| crystal | space group | method | ΔEf [eV/atom] |
|---|---|---|---|
| Hf4Pt7Ge6 | Im-3m | PET-OMat-S (machine-learned potential) | -0.64 |
| Cu2GaInO4 | P-3m1 | PBEsol | -1.24 |